Calculated properties

With PBE0-D3(BJ)/SMD//B3LYP-D4, we obtain for the aqueous cleavage of the Si-O bond of Si(CH=CH2)(CH3)2-OSiH3 (a cluster model of a silylated oxide or low-k film) by water (helped by H3PO4) (3 further explicit waters, etchant at 1 mol/L, an alternative to the lowest path found, direct path with no adduct) (remark: this method missed its lab check) a Gibbs free energy of activation ΔG‡ at 25 °C for the greatest climb from the reactants or any previously reached minimum of 105.5 kJ mol⁻¹. Calculations on the aqueous-phase hydrolysis of the Si-O linkage by water in the Si(OSiH₃)(OH)₂-OSiH₃ cluster representing SiO₂ (no further explicit waters, etchant at 1 mol/L, associative path) with r²SCAN-D4/SMD//B3LYP-D4 (remark: this method missed its lab check) yield a Gibbs free energy of activation ΔG‡ at 25 °C for the greatest climb from the reactants or any previously reached minimum of 133.3 kJ mol⁻¹ and a log10 of the Eyring rate constant per bond (s⁻¹) in pure water at 25 °C of -10.6. With PBE0-D3(BJ)/SMD//B3LYP-D4, we obtain for the aqueous oxidation of the In-P bond of In(OH)2(H2O)-PH2 (a cluster model of InP) by H2O2 (1 further explicit water, etchant at 1 mol/L, an alternative to the lowest path found, multistep oxidation) (remark: this method missed its lab check; the metal has fewer neighbors than in many solids, so may react far more easily than its film; the metal may hold too few waters; ωB97M-V's barriers on metals are below measured ones) a Gibbs free energy of activation ΔG‡ at 25 °C for the greatest climb from the reactants or any previously reached minimum of 125.0 kJ mol⁻¹. With ωB97M-V/SMD//B3LYP-D4, we obtain for Ge-N cleavage by aqueous OH⁻ etchant on surface-oxidized Ge nitride (surface cluster model GeF₃-NHGe(OH)₃) (3 further explicit waters, etchant at 1 mol/L, an alternative to the lowest path found, associative path) (remark: this method missed its lab check; rough, as a constrained structure stands in for a saddle) a Gibbs free energy of activation ΔG‡ at 25 °C for the greatest climb from the reactants or any previously reached minimum of 44.5 kJ mol⁻¹. Calculations on the breaking of the germanium–silicon bond of GeH(SiH₃)(OH)-SiH₃, a cluster mimicking SiGe, by the F⁻ anion with the NH₄⁺ cation in water (3 further explicit waters, etchant at 1 mol/L, its parts already together, an alternative to the lowest path found, direct path with no adduct) with r²SCAN-D4/SMD//B3LYP-D4 (remark: this method missed its lab check; ωB97M-V's barriers for Ge and SiGe are far above those from measured etch rates) yield a Gibbs free energy of activation ΔG‡ at 25 °C for the greatest climb from the reactants or any previously reached minimum of 134.3 kJ mol⁻¹. Calculations on the aqueous-phase attack of the HF₂⁻ ion that cleaves the Si–N bond of Si(NH₂)₂(OH)-NHSiH₃ (a cluster representing silicon nitride) (no further explicit waters, etchant at 1 mol/L, associative path) with r²SCAN-D4/SMD//B3LYP-D4 (remark: this method missed its lab check; probably overstates the barrier, as another protonated group would leave first; with so few waters the barrier may be far off; ωB97M-V's Si-N barriers are far below those from measured etch rates) yield a Gibbs free energy of activation ΔG‡ at 25 °C for the greatest climb from the reactants or any previously reached minimum of 76.2 kJ mol⁻¹ and a log10 of the Eyring rate constant per bond (s⁻¹) at 25 °C and 1 M etchant of -0.6. Calculations on the Si–Si bond-breaking reaction of F⁻ with SiF₃-Si(SiH₃)(GeH₃)₂, a cluster model for SiGe, in water (3 further explicit waters, etchant at 1 mol/L, an alternative to the lowest path found, associative path) with LC-ωPBE-D3(BJ)/SMD//B3LYP-D4 (remark: this method missed its lab check; rough, as a constrained structure stands in for a saddle) yield a Gibbs free energy of activation ΔG‡ at 25 °C for the greatest climb from the reactants or any previously reached minimum of 70.6 kJ mol⁻¹. With r²SCAN-D4/SMD//B3LYP-D4, we obtain for the aqueous-phase reaction GaCl₂(H₂O)-NHGa(OH)₂(H₂O) + H₂O₂ breaking the Ga-N bond but not the O-O bond of H₂O₂ (cluster model of GaN) (3 further explicit waters, etchant at 1 mol/L, a path on which the metal first binds the new group) (remark: this method missed its lab check; the metal has fewer neighbors than in many solids, so may react far more easily than its film; the metal may hold too few waters; ωB97M-V's barriers on metals are below measured ones; forms with a further bridge, which can be much lower, were left out) a Gibbs free energy of activation ΔG‡ at 25 °C for the greatest climb from the reactants or any previously reached minimum of 66.3 kJ mol⁻¹ and a log10 of the Eyring rate constant per bond (s⁻¹) at 25 °C and 1 M etchant of 1.2. Calculations on the aqueous-phase oxidation of Si(SiH₃)F₂-SiH₃ (a model cluster for silicon) by HO₂⁻ at the Si-Si bond (2 further explicit waters, etchant at 1 mol/L, an alternative to the lowest path found, multistep oxidation) with r²SCAN-D4/SMD//B3LYP-D4 (remark: this method missed its lab check; rough, as a constrained structure stands in for a saddle) yield a Gibbs free energy of activation ΔG‡ at 25 °C for the greatest climb from the reactants or any previously reached minimum of 32.2 kJ mol⁻¹. With PBE0-D3(BJ)/SMD//B3LYP-D4, we obtain for the aqueous cleavage of the Ge-Ge bond of Ge(GeH3)(OH)2-GeH3 (a cluster model of germanium) by OH⁻ (2 further explicit waters, etchant at 1 mol/L, associative path) (remark: this method missed its lab check; ωB97M-V's barriers for Ge and SiGe are far above those from measured etch rates) a Gibbs free energy of activation ΔG‡ at 25 °C for the greatest climb from the reactants or any previously reached minimum of 63.2 kJ mol⁻¹ and a log10 of the Eyring rate constant per bond (s⁻¹) at 25 °C and 1 M etchant of 1.7. With LC-ωPBE-D3(BJ)/SMD//B3LYP-D4, we obtain for Si(CH₃)(OH)₂–OSiH₃ + H₃O⁺(aq) (Si–O acid hydrolysis, low-k OSG cluster model) (6 further explicit waters, etchant at 1 mol/L, associative path) (remark: this method missed its lab check; probably too high, as the hydronium must stay beside the bond) a Gibbs free energy of activation ΔG‡ at 25 °C for the greatest climb from the reactants or any previously reached minimum of 78.6 kJ mol⁻¹ and a log10 of the Eyring rate constant per bond (s⁻¹) at 25 °C and 1 M etchant of -1.0. Calculations on the aqueous cleavage of the Si-Cl bond of Si(SiH3)3-Cl (a cluster model of silicon after a halogen's etch) by F⁻ (3 further explicit waters, etchant at 1 mol/L, associative path) with ωB97M-V/SMD//B3LYP-D4 (remark: this method missed its lab check; rough, as its top isn't a saddle) yield a Gibbs free energy of activation ΔG‡ at 25 °C for the greatest climb from the reactants or any previously reached minimum of 29.4 kJ mol⁻¹ and a log10 of the Eyring rate constant per bond (s⁻¹) at 25 °C and 1 M etchant of 7.6. With r²SCAN-D4/SMD//B3LYP-D4, we obtain for the breaking of the germanium–silicon bond of GeH₂(OH)-SiH₃, a cluster mimicking SiGe, by the F⁻ anion with the NH₄⁺ cation in water (3 further explicit waters, etchant at 1 mol/L, its parts already together, associative path) (remark: this method missed its lab check; ωB97M-V's barriers for Ge and SiGe are far above those from measured etch rates) a Gibbs free energy of activation ΔG‡ at 25 °C for the greatest climb from the reactants or any previously reached minimum of 136.3 kJ mol⁻¹ and a base-10 logarithm of the per-bond Eyring rate in s⁻¹ at 25 °C and a pre-associated etchant concentration of 1 mol L⁻¹ of -11.1. With ωB97M-V/C-PCM//B3LYP-D4, we obtain for water attack that cleaves the Mo–N bond of the oxidized molybdenum nitride surface model MoO₂(OH)-NHMoO₂OH in an aqueous medium (3 further explicit waters, in pure water, hydrolysis) (remark: this method missed its lab check; the metal has fewer neighbors than in many solids, so may react far more easily than its film; the metal may hold too few waters; ωB97M-V's barriers on metals are below measured ones; forms with a further bridge, which can be much lower, were left out) a Gibbs free energy of activation ΔG‡ at 25 °C for the greatest climb from the reactants or any previously reached minimum of 30.0 kJ mol⁻¹ and a log10 of the Eyring rate constant per bond (s⁻¹) in pure water at 25 °C of 7.5. With r²SCAN-D4/SMD//B3LYP-D4, we obtain for the aqueous oxidation of the Ge-H bond of Ge(GeH3)(SiH3)2-H (a cluster model of SiGe) by H2O2 (3 further explicit waters, etchant at 1 mol/L, one-step oxidation) (remark: this method missed its lab check; B3LYP-D4 and ωB97M-V disagree, so the saddle may be misplaced; ωB97M-V's barriers for Ge and SiGe are far above those from measured etch rates) a Gibbs free energy of activation ΔG‡ at 25 °C for the greatest climb from the reactants or any previously reached minimum of 85.2 kJ mol⁻¹ and a log10 of the Eyring rate constant per bond (s⁻¹) at 25 °C and 1 M etchant of -2.1. With PBE0-D3(BJ)/SMD//B3LYP-D4, we obtain for the aqueous cleavage of the Si-O bond of Si(CH3)F2-OSiH3 (a cluster model of a low-k organosilicate) by acid hydrolysis with H3O⁺ (3 further explicit waters, etchant at 1 mol/L, a second alternative to the lowest path found, associative path) (remark: this method missed its lab check; probably too high, as the hydronium must stay beside the bond) a Gibbs free energy of activation ΔG‡ at 25 °C for the greatest climb from the reactants or any previously reached minimum of 99.4 kJ mol⁻¹. With r²SCAN-D4/SMD//B3LYP-D4, we obtain for the reaction Ge(OH)₃-OH + HF + H₃O⁺ (Ge–O cleavage, aq) (3 further explicit waters, etchant at 1 mol/L, its parts already together, an alternative to the lowest path found, associative path) (remark: this method missed its lab check) a Gibbs free energy of activation ΔG‡ at 25 °C for the greatest climb from the reactants or any previously reached minimum of 28.5 kJ mol⁻¹. With DLPNO-CCSD(T)/CBS//B3LYP-D4 plus ωB97M-V/SMD solvation, we obtain for the Si–Si bond-breaking reaction of HF₂⁻ with SiH₃-SiH₃, a cluster model for silicon, in water (4 further explicit waters, etchant at 1 mol/L, associative path) (remark: this method missed its lab check) a Gibbs free energy of activation ΔG‡ at 25 °C for the greatest climb from the reactants or any previously reached minimum of 110.6 kJ mol⁻¹ and a log10 of the Eyring rate constant per bond (s⁻¹) at 25 °C and 1 M etchant of -6.6. With r²SCAN-D4/SMD//B3LYP-D4, we obtain for the aqueous cleavage of the Si-O bond of SiF-O at a bridgehead of the cage Si(OSiH2O)3SiH (a cluster model of SiO2) by HF2⁻ (3 further explicit waters, etchant at 1 mol/L, associative path) (remark: this method missed its lab check) a Gibbs free energy of activation ΔG‡ at 25 °C for the greatest climb from the reactants or any previously reached minimum of 43.5 kJ mol⁻¹ and a log10 of the Eyring rate constant per bond (s⁻¹) at 25 °C and 1 M etchant of 5.2. With ωB97M-V/SMD//B3LYP-D4, we obtain for the aqueous cleavage of the Si-O bond of Si(OSiH3)(OH)2-OSiH3 (a cluster model of SiO2) by HF2⁻ (2 further explicit waters, etchant at 1 mol/L, associative path) (remark: this method missed its lab check) a Gibbs free energy of activation ΔG‡ at 25 °C for the greatest climb from the reactants or any previously reached minimum of 43.3 kJ mol⁻¹, a log10 of the Eyring rate constant per bond (s⁻¹) at 25 °C and 1 M etchant of 5.2 and a log_10 of the per-bond second-order Eyring rate constant (M⁻¹ s⁻¹) at 25 °C in the dilute limit of 5.2. Calculations on Cd-Te bond breaking by HBr(aq) in CdTe modeled as a Cd(OH)(H₂O)₂-TeH cluster (3 further explicit waters, etchant at 1 mol/L, its parts already together, a path on which the metal first binds the new group) with LC-ωPBE-D3(BJ)/SMD//B3LYP-D4 (remark: this method missed its lab check; the metal has fewer neighbors than in many solids, so may react far more easily than its film; the metal may hold too few waters; ωB97M-V's barriers on metals are below measured ones) yield a Gibbs free energy of activation ΔG‡ at 25 °C for the greatest climb from the reactants or any previously reached minimum of 50.2 kJ mol⁻¹ and a base-10 logarithm of the per-bond Eyring rate in s⁻¹ at 25 °C and a pre-associated etchant concentration of 1 mol L⁻¹ of 4.0. Calculations on the aqueous oxidation of the Si-Si bond of SiH(OSiH3)2-SiH3 (a cluster model of silicon's native oxide) by H2O2 with HCl (3 further explicit waters, etchant at 1 mol/L, its parts already together, an alternative to the lowest path found, multistep oxidation) with r²SCAN-D4/SMD//B3LYP-D4 (remark: this method missed its lab check) yield a Gibbs free energy of activation ΔG‡ at 25 °C for the greatest climb from the reactants or any previously reached minimum of 74.3 kJ mol⁻¹. Calculations on the aqueous cleavage of the Si-O bond of Si(OH)2-O in the ring Si(OH)2O(SiH2O)3 (a cluster model of SiO2) by HF2⁻ with NH4⁺ (3 further explicit waters, etchant at 1 mol/L, its parts already together, associative path) with ωB97M-V/SMD//B3LYP-D4 (remark: this method missed its lab check) yield a Gibbs free energy of activation ΔG‡ at 25 °C for the greatest climb from the reactants or any previously reached minimum of 43.3 kJ mol⁻¹ and a base-10 logarithm of the per-bond Eyring rate in s⁻¹ at 25 °C and a pre-associated etchant concentration of 1 mol L⁻¹ of 5.2. With r²SCAN-D4/SMD//B3LYP-D4, we obtain for aqueous Ti-O scission with HF₂⁻ as the etching species (TiF₃-OTi(OH)₃ cluster for TiO₂) (3 further explicit waters, etchant at 1 mol/L, an alternative to the lowest path found, a path on which the metal first binds the new group) (remark: this method missed its lab check; the metal has fewer neighbors than in many solids, so may react far more easily than its film; the metal may hold too few waters; ωB97M-V's barriers on metals are below measured ones; forms with a further bridge, which can be much lower, were left out) a Gibbs free energy of activation ΔG‡ at 25 °C for the greatest climb from the reactants or any previously reached minimum of 75.2 kJ mol⁻¹. Calculations on the wet-etch step in which aqueous OH⁻ cleaves Si(OH)₃-F at the Si-F bond (no further explicit waters, etchant at 1 mol/L, associative path) with DLPNO-CCSD(T)/CBS//B3LYP-D4 plus ωB97M-V/SMD solvation (remark: this method missed its lab check; with so few waters the barrier may be far off) yield a Gibbs free energy of activation ΔG‡ at 25 °C for the greatest climb from the reactants or any previously reached minimum of 59.2 kJ mol⁻¹ and a log10 of the Eyring rate constant per bond (s⁻¹) at 25 °C and 1 M etchant of 2.4. Calculations on the SiF₃-NHSiH₃ + H₃O⁺ acid hydrolysis reaction in water (Si–N cleavage, silicon nitride cluster model) (6 further explicit waters, etchant at 1 mol/L, associative path) with ωB97M-V/SMD//B3LYP-D4 (remark: this method missed its lab check; ωB97M-V's Si-N barriers are far below those from measured etch rates) yield a Gibbs free energy of activation ΔG‡ at 25 °C for the greatest climb from the reactants or any previously reached minimum of 35.5 kJ mol⁻¹, a log10 of the Eyring rate constant per bond (s⁻¹) at 25 °C and 1 M etchant of 6.6 and a log_10 of the per-bond second-order Eyring rate constant (M⁻¹ s⁻¹) at 25 °C in the dilute limit of 6.6. With ωB97M-V/C-PCM//B3LYP-D4, we obtain for the aqueous cleavage of the Ge-N bond of GeF3-NH2 (a cluster model of the oxidised surface of a nitride of Ge) by HCl (3 further explicit waters, etchant at 1 mol/L, its parts already together, an alternative to the lowest path found, associative path) (remark: this method missed its lab check) a Gibbs free energy of activation ΔG‡ at 25 °C for the greatest climb from the reactants or any previously reached minimum of 90.2 kJ mol⁻¹. Calculations on the aqueous cleavage of the Sc-O bond of Sc(OH)2(H2O)-OSc(OH)2(H2O) (a cluster model of Sc2O3) by HF (3 further explicit waters, etchant at 1 mol/L, a path on which the metal first binds the new group) with LC-ωPBE-D3(BJ)/SMD//B3LYP-D4 (remark: this method missed its lab check; the metal has fewer neighbors than in many solids, so may react far more easily than its film; the metal may hold too few waters; ωB97M-V's barriers on metals are below measured ones; forms with a further bridge, which can be much lower, were left out) yield a Gibbs free energy of activation ΔG‡ at 25 °C for the greatest climb from the reactants or any previously reached minimum of 38.7 kJ mol⁻¹ and a log10 of the Eyring rate constant per bond (s⁻¹) at 25 °C and 1 M etchant of 6.0. Calculations on the aqueous-phase reaction SiH(GeH₃)₂-OH + OH⁻ breaking the Si-O bond (cluster model of SiGe) (3 further explicit waters, etchant at 1 mol/L, associative path) with LC-ωPBE-D3(BJ)/SMD//B3LYP-D4 (remark: this method missed its lab check) yield a Gibbs free energy of activation ΔG‡ at 25 °C for the greatest climb from the reactants or any previously reached minimum of 58.5 kJ mol⁻¹ and a log10 of the Eyring rate constant per bond (s⁻¹) at 25 °C and 1 M etchant of 2.6. With LC-ωPBE-D3(BJ)/SMD//B3LYP-D4, we obtain for the aqueous cleavage of the Si-Si bond of SiF3-Si(OH)3 (a cluster model of silicon) by water (3 further explicit waters, in pure water, associative path) (remark: this method missed its lab check) a Gibbs free energy of activation ΔG‡ at 25 °C for the greatest climb from the reactants or any previously reached minimum of 108.5 kJ mol⁻¹ and a log10 of the Eyring rate constant per bond (s⁻¹) in pure water at 25 °C of -6.2. Calculations on Si-H scission by HF (aq., SiH(SiH₃)₂-H cluster for Si) (2 further explicit waters, etchant at 1 mol/L, associative path) with ωB97M-V/SMD//B3LYP-D4 (remark: this method missed its lab check) yield a Gibbs free energy of activation ΔG‡ at 25 °C for the greatest climb from the reactants or any previously reached minimum of 114.8 kJ mol⁻¹, a log10 of the Eyring rate constant per bond (s⁻¹) at 25 °C and 1 M etchant of -7.3 and a log_10 of the per-bond second-order Eyring rate constant (M⁻¹ s⁻¹) at 25 °C in the dilute limit of -7.3. Calculations on bond-breaking attack by two HF on the Si–O bond of the low-k SiOCH model cluster Si(CH₃)₂(OH)–OSiH₃ in water (3 further explicit waters, etchant at 1 mol/L, its parts already together, an alternative to the lowest path found, direct path with no adduct) with r²SCAN-D4/SMD//B3LYP-D4 (remark: this method missed its lab check) yield a Gibbs free energy of activation ΔG‡ at 25 °C for the greatest climb from the reactants or any previously reached minimum of 77.1 kJ mol⁻¹.